Computed values

| Compound | Space group | Functional | net magnetic moment μ [Bohr magnetons per atom] |
|---|---|---|---|
| Na3LiPd2Hg2 | I-42d | r2SCAN | 0.00 |
| KPtTl3 | Pm-3m | PBE | 0.00 |
| hexagonal AuInO2 | No. 194 | r2SCAN | 0.00 |
| half-Heusler MgCuBi | - | PBE | 0.00 |
| cubic KNa2Sb | No. 225 | PBE | 0.00 |
| orthorhombic LaNi2Al3 | No. 63 | PBE | 0.00 |
| tetragonal GdAg4In2 | No. 139 | r2SCAN | 0.00 |
| rhombohedral Lu3YN4 | No. 166 | r2SCAN | 0.00 |
| monoclinic BaCrO3 | No. 9 | r²SCAN+U+rVV10 | 0.00 |
| cubic Rb2KScF6 | - | r²SCAN+rVV10 | 0.00 |
| orthorhombic EuZnSn | No. 44 | r²SCAN+rVV10 | 0.00 |
| tetragonal CoIr5 | No. 129 | r2SCAN | 0.00 |
| BiSeI | Pnma | rev-vdW-DF2 | 0.00 |
| orthorhombic MoPt2Si3 | No. 26 | PBE | 0.00 |
| monoclinic LiCr2O4 | No. 14 | PBE+U | 0.71 |
| tetragonal KYBe4N4 | No. 124 | r²SCAN+rVV10 | 0.00 |